Simulation summary

compound  symmetry  measured  functional  formation energy [eV/atom]
CaTe  P6_3/mmc, No. 194  CaTe (Fm-3m): formation enthalpy = -272.1 kJ/mol  r²SCAN+rVV10  -1.75
Al12Ga4As15Te  I-43m, No. 217  -  r2SCAN meta-GGA  -0.54
Al8LaBa3  Pmma, No. 51  -  r2SCAN meta-GGA  -0.32
Bi2Pb2Ca  R-3m, No. 166  -  GGA-PBEsol  -0.28
GdSc22AlTe12S24  Pmm2  -  r²SCAN+rVV10  -1.87
YTm6P3S6  P-31m, No. 162  -  r2SCAN meta-GGA  -2.19
ordered Sn0.1Si0.9  Cc, No. 9  -  r2SCAN meta-GGA  0.05
Be2ZnO3  I-4m2, No. 119  -  HSEsol  -2.40
Sn2HoLiTe4  Cmmm, No. 65  -  r2SCAN meta-GGA  -0.88
GaNbHf3Ge7  Imm2, No. 44  -  r2SCAN meta-GGA  -0.44
NiGeTeO6  P312, No. 149  -  HSE06 hybrid DFT  -1.31
Ir3Fe2  R-3m, No. 166  -  r2SCAN meta-GGA  -0.08
Mo3ZrO8  P3m1, No. 156  -  r2SCAN meta-GGA  -2.48
Mn4HgY2Te4O24  P-1, No. 2  -  r²SCAN+U  -1.78
AlLa2BaO4N  I4/mcm, No. 140  -  r2SCAN meta-GGA  -2.94
Sn3Cu4Sb  P3m1, No. 156  -  r²SCAN+rVV10  0.03